Cr3CuO6 in R3, #146 | r2SCAN+U | net magnetization 0.70 μB per atom
La3MnO3NTe in P4/nmm | r²SCAN | net magnetization 0.00 μB per atom
Zn2Ag2Ca in I4/mmm, #139 | r²SCAN | net magnetization 0.00 μB per atom
manganese molybdate in I4_1/a, #88 | r2SCAN+U | net magnetization 0.00 μB per atom
CdNaKTe2 in P3m1, #156 | HSEsol | net magnetization 0.00 μB per atom
potassium thioantimonite in R3c, #161 | PBE | net magnetization 0.00 μB per atom
OsCoReB2 in Imm2, #44 | r²SCAN | net magnetization 0.00 μB per atom
NiFe7N2 in Fm-3m, #225 | r²SCAN | net magnetization 1.95 μB per atom
Zr2RuPtSb2 in I-42d | r²SCAN | net magnetization 0.00 μB per atom
MgYCaLi in F-43m, #216 | PBE | net magnetization 0.00 μB per atom
PbNaKBr4 in Imma, #74 | r²SCAN | net magnetization 0.00 μB per atom
Cu2Li8O5 in I4/m, #87 | r²SCAN | net magnetization 0.00 μB per atom
ZnCu2O4 in Imma, #74 | r²SCAN | net magnetization 0.57 μB per atom
Ni3O4H in C2/m, #12 | r2SCAN+U | net magnetization 0.12 μB per atom
iron(II) molybdate in I4_1md, #109 | r²SCAN | net magnetization 0.00 μB per atom
Cs3TmO3 in C2/m | r²SCAN (remark: 4f moments left out) | net magnetization 0.00 μB per atom
SnLiNa2 in Fm-3m, #225 | r²SCAN | net magnetization 0.00 μB per atom
MnCo3Bi4O12 in P4mm, #99 | r²SCAN | net magnetization 0.00 μB per atom
rock-salt yttrium monotelluride in Fm-3m, #225 | r²SCAN | net magnetization 0.00 μB per atom
Tl3CO3Cl in P6_3/mmc, #194 | r2SCAN+rVV10 | net magnetization 0.00 μB per atom
NiMn2Cr2O8 in C2/m | r²SCAN (remark: the magnetic order is undecided) | net magnetization 0.77 μB per atom
RbAlI4 in P42/nmc | optB86b-vdW | net magnetization 0.00 μB per atom
Mn3La3Ca2O12 in P1, #1 | r2SCAN+U | net magnetization 0.50 μB per atom
Ni6MnGe in P4/mmm, #123 | r2SCAN+rVV10 | net magnetization 0.80 μB per atom
IrPdBa2O6 in Fm-3m, #225 | r²SCAN | net magnetization 0.00 μB per atom
manganese monoxide in P6_3/mmc, #194 | PBE+U | net magnetization 0.00 μB per atom
Bi2Mg2Ca in P-3m1, #164 | r²SCAN | net magnetization 0.00 μB per atom
Rb2CuCrCl6 in Fm-3m | r2SCAN+U | net magnetization 0.00 μB per atom
ZnAg4Mg3 in I4/mmm, #139 | r²SCAN | net magnetization 0.00 μB per atom
Hg2NiWO6 in P312 | r2SCAN+U (remark: the magnetic order is undecided) | net magnetization 0.10 μB per atom
Na2HgSe4 in I-42d | r²SCAN | net magnetization 0.00 μB per atom
AuNaF6 in R-3, #148 | HSE06 | net magnetization 0.00 μB per atom